Calculated properties

* Ge$_2$SSe (R$\bar{3}$m): LDA elastic stiffness c44 76.81 GPa, ν$_H$ 0.200, polycrystalline longitudinal elastic wave velocity v$_l$ 5.186 km/s, transverse acoustic velocity v$_T$ in polycrystalline form 3.176 km/s, θ$_D$^el 386.2 K
* α-MgCl2 (R-3m), +2.4% biaxial strain in the (0001) plane, other dimensions held: PBE+D2 lowest optical phonon frequency at Γ (imaginary shown as negative) 145.7 1/cm
* Al$_2$GaInO$_6$ (Cm), +0.75% isotropic strain within the (010) plane: PBEsol calculated band gap 2.58 eV
* ordered Hf$_{0.5}$Zr$_{0.5}$SnTe$_4$, isolated sheet, in-plane ε$_{xx}$ = ε$_{yy}$ = -1.5%: r2SCAN electronic DOS in a window of about ±0.2 eV centered on the Fermi energy 0.304 states/eV per atom, E$_{strain}$ 4.335 meV/atom, mean in-plane 2D stress (positive = tensile) -0.921 N/m
* LiAgGa2 (Fm-3m): r2SCAN volume 16.0 Å3/atom
* Al$_3$GaZn$_2$O$_8$ (Cm), -1.5% isotropic strain within the (001) plane: MACE-MPA-0+D3(BJ) (machine-learned potential) volume 10.1 Å3/atom
* ZrHfO4 (P-4m2): HSE06 calculated minimum direct energy gap 5.983 eV
* Ga$_2$InN$_3$ (P6$_3$mc), -1.5% isotropic strain within the (0001) plane: PBE directionally averaged hole effective mass (harmonic mean) 0.244 m_0, E$_{strain}$ 6.003 meV/atom, avg. in-plane stress (+ = tension) -4.917 GPa
* WVN$_2$ (R$\bar{3}$m): WC (remark: doubtful) electronic DOS in a window of about ±0.2 eV centered on the Fermi energy 0.795 states/eV per atom, Fermi-surface average of v$_F$ 4.393 10⁵ m/s
* NbVK$_2$O$_6$ (Fm$\bar{3}$m): LDA (remark: doubtful) electron effective mass 0.35 m_0
* 2H-SiC, under +0.75% shear between [1$\bar{1}$00] and [0001]: PBE electron effective mass 0.36 m_0; vs experiment: unstrained SiC (phase not stated): electron mass = 0.6 m_e
* SiC7 (P-43m): PBE G$_H$ 337.9 GPa, Hill-averaged Young's modulus 757.5 GPa, elastic stiffness c11 711.1 GPa, elastic stiffness c12 144.2 GPa, elastic stiffness c44 379.9 GPa
* ZrSi3Ge4 (Amm2): revPBE (remark: doubtful) electronic DOS in a window of about ±0.2 eV centered on the Fermi energy 0.152 states/eV per atom
* ReMo$_2$NbS$_8$ (P$\bar{6}$m2), -2.25% isotropic strain within the (0001) plane: LDA net magnetic moment μ 0.00 μ_B/atom
* HfGeO$_4$ (P$\bar{4}$m2): WC electron effective mass 0.23 m_0
* Ti5Mo2C3N4 (Imm2), -3% biaxial strain in the (100) plane: PBEsol distance from C to its farthest first-shell neighbor 2.183 angstrom, lattice strain perpendicular to the (100) planes 2.012 %
* TaNb2C3 (Cm): PBEsol volume 11.3 Å3/atom
* hcp Ni (P6$_3$/mmc), (0001)-layered antiferromagnetic order: PBE (remark: doubtful: it includes the strain energy of another functional's geometry) relative energy E$_{rel}$ (FM-initialized state taken as zero) 57.89 meV per Ni atom
* CuBr, isolated sheet, using the CuI cell parameters: HSE06 calculated band gap 3.18 eV
* Ni$_3$PtGeSi$_3$ (Pm), -0.8% isotropic strain within the (001) plane: SevenNet-0 (machine-learned potential) volume 13.3 Å3/atom
* Ga$_6$P$_5$As (Cm): r2SCAN directionally averaged hole effective mass (harmonic mean) 0.211 m_0
* AlGaInP$_3$ (P3m1), +1% isotropic strain within the (0001) plane: PBE directionally averaged hole effective mass (harmonic mean) 0.239 m_0
* NbSe2, sheet, +2.4% biaxial strain in its plane: GFN1-xTB (tight binding) electronic DOS in a window of about ±0.2 eV centered on the Fermi energy 1.609 states/eV per atom, E$_{strain}$ 6.563 meV/atom, mean in-plane 2D stress (positive = tensile) 1.323 N/m
* YTeCl (P6$_3$mc): PW91 (remark: doubtful: it includes the strain energy of another functional's geometry) formation energy -1.76 eV/atom
* Sn$_2$Ni$_3$Ag$_2$ (C2/m), uniaxially strained by +1.5% along [010]: rSCAN electronic DOS in a window of about ±0.2 eV centered on the Fermi energy 0.581 states/eV per atom, E$_{strain}$ 0.897 meV/atom, uniaxial stress (+ tensile, − compressive) 1.108 GPa
* NbW3S8 (Pmm2), +0.75% shear strain between [100] and [001]: PBE+D3(BJ) mean nearest-neighbor separation 2.411 angstrom, minimum first-shell coordination distance d$_{min}$ of Nb 2.433 angstrom, distance from Nb to its farthest first-shell neighbor 2.451 angstrom
* ZrHfGe$_2$O$_8$ (I$\bar{4}$), -1% isotropic strain within the (001) plane: AM05 calculated band gap 3.86 eV
* V$_4$SrCs$_2$O$_{12}$ (P4/mmm), uniaxially strained by +3% along [001]: r2SCAN (remark: doubtful) directionally averaged hole effective mass (harmonic mean) 3.261 m_0
* Sb$_2$Te$_3$, isolated sheet: PET-OMat-S (machine-learned potential) (remark: without LO-TO splitting) ω$_{max}$(Γ) 168 1/cm
* Cr2Si2O7 (C2/m): r2SCAN net magnetic moment μ 0.00 μ_B/atom
* MoTi$_3$HfN$_5$ (R3m): PBE mass density 8.001 g/cc, mean nearest-neighbor separation 2.147 angstrom, cell length a 3.059 angstrom, lattice constant c 37.51 angstrom, ⟨d⟩ from the Mo site to its 6 NNs 2.186 angstrom
* Al$_3$GaIn$_3$P$_7$ (R3m): PBEsol electron effective mass 0.14 m_0